Computed values

| crystal | space group | system | theory | remark | result |
|---|---|---|---|---|---|
| GaAl3As4 | Cm | neutral As interstitial, 32-atom cell | DFT-LDA | doubtful | total magnetization of the cell 0.000 Bohr magnetons; largest atomic spin magnetic moment 0.000 Bohr magnetons |
| Zr4AuGaN2 | P-6m2 | (11-20) surface, 8.1 Å film | HSE | doubtful: it includes the strain energy of another functional's geometry | surface energy 1.85 J/m² |
| CdHg2SeO6 | P-1 | (100) surface, 11.9 Å film | HSEsol | - | E_vac − E_CBM 5.19 eV |
| orthorhombic Ag2Pd | Pnma, orthorhombic | neutral missing silver atom (site 1 of 2), 36-atom cell | r²SCAN+D3(BJ) | - | density of states within about 0.4 eV of the Fermi energy 0.335 states/eV per atom |
| orthorhombic NaIO3(1 0 0) surface | Pnma, orthorhombic | 9.6 Å film | SCAN+rVV10 | - | E_vac − E_VBM 7.23 eV |
| tetragonal AlIr2Mo(1 1 0) surface | P4/mmm, tetragonal | 4.0 Å film | r²SCAN | - | nearest-neighbor distance averaged over all atoms 2.565 Å; film thickness measured between the outermost atomic centers 2.306 Å; closest atom–atom distance 2.562 Å |
| orthorhombic HgMg3S4 | Cmmm, orthorhombic | substitutional phosphorus on the sulfur site (next to 2 Hg and 4 Mg), 1 in 16 | optPBE-vdW | doubtful | theoretical maximum gap around the Fermi energy 0.426 eV |
| AgCuF6 | R-3 | Zn substituting for Cu, 1 in 4 | r²SCAN | doubtful: two programs disagree under PBEsol | total magnetization of the cell 1 Bohr magnetons |
| hexagonal AuNb4SiC2(11-20) surface | P-6m2, hexagonal | 7.9 Å film | MACE-MPA-0 (machine-learned potential) | - | surface energy 2.06 J/m² |
| PuAl2 | Fd-3m | Hf substituting for Pu, 1 in 16 | GGA-PBEsol | doubtful: the moment doesn't fit the electron count, so bands are partly filled on this k-mesh | theoretical HOMO-LUMO gap 0.000 eV |
| hexagonal NbTaCN | P6_3mc, hexagonal | neutral niobium on the tantalum site, 32-atom cell | TM | - | density of states within about 0.4 eV of the Fermi energy 0.314 states/eV per atom |
| Al8SiCN4S2 | Amm2 | - | r²SCAN | - | mean bond length at the Si site for 4-fold coordination 2.279 Å |
| orthorhombic CoZrSi | Cmcm, orthorhombic | - | r²SCAN | - | density of states within about 0.4 eV of the Fermi energy 0.531 states/eV per atom |
| Cr2FeRhN | P4/mmm | neutral Cr vacancy, 30-atom cell | PBEsol+DMFT | - | maximum dynamically screened moment of a d shell in the paramagnetic state 0.853 Bohr magnetons; largest instantaneous d-electron local moment 2.237 Bohr magnetons |
| monoclinic Sn3Pd5Cu3 | Cm, monoclinic | - | DFT-LDA | doubtful: it includes the strain energy of another functional's geometry | Pd8Sn3–Cu8Sn3 mixing energy (C2/m endmembers as reference) -44.08 meV atom⁻¹ |
| PdSe2 | Pa-3 | Mn substituting for Pd, 1 in 8 | r²SCAN | - | a-axis lattice constant 6.176 Å; average of the 6 shortest interatomic distances from the doping site 2.415 Å; relative change in mean atomic volume -2.914 % |